Calculated properties

| compound | space group | case | theory | remark | result |
|---|---|---|---|---|---|
| Zr8C4O3 | #12 | aluminum in an interstitial position (Al_i) | r2SCAN | with one O atom pushed out of its site, with the framework broken | binding energy of one added Al atom -3.30 eV |
| Y6Ga3O2 | I4/mmm | - | r²SCAN+rVV10 | - | density 5.27 g/cm³; energy above competing phases 75 meV/atom; cohesive energy 5.28 eV/atom; states at Fermi level 0.27 per eV per atom |
| W2ScCsO8 | #164 | - | HSE06 | - | net magnetic moment 0.00 μB per atom |
| Ti4ON3 | #221 | - | r2SCAN | - | volume 9.5 Å³ per atom |
| LiNbO3-type SnZnO3 | - | nickel in an interstitial position (Ni_i) | the study of a defect (r²SCAN, against HSE06's band edges) | - | defect's formation energy in mid-gap, under the growth that favours it -0.65 eV; interstitial's formation energy in mid-gap, from its element -0.65 eV |
| Y3Se2 | R-3m | - | r2SCAN | - | formation energy -1.62 eV per atom |
| LiTlHPO3 | C2 | - | r²SCAN+rVV10 | - | bulk modulus 30 GPa |
| Ag16Si7CS24 | P1 | - | r²SCANh | - | calculated band gap 2.42 eV |